additional germanium atom in the amorphous AlN matrix, total cell charge +2, mean over cells of the lowest-energy site / r²SCAN (remark: this method missed its lab check; a learned potential made the glass) / dNN of Ge: 1.85 Å
carbon (C) (Fd-3m, cubic), substitutional Ge on the C site at the 30° Shockley partial dislocation, Burgers vector 1/6⟨112⟩, line along ⟨110⟩, glide plane (111), core structure: glide set, with its core atoms paired along the line, one defect per 10.1 Å of line / r²SCAN / nearest-neighbour distance of Ge in the bulk, charge state 0: 1.77 Å / net charge on the germanium atom from Löwdin population analysis, for the bulk defect with total charge 0: 1.05 e / defect-induced volume change upon relaxation in the bulk, charge 0: 11.0 Å³
single Ge impurity in OSG (SiCOH) with a CH3/Si ratio of 1, total cell charge 0, mean over cells of the lowest-energy site / r²SCAN (remark: this method missed its lab check; the glass is a bond-switching model) / dNN of Ge: 1.55 Å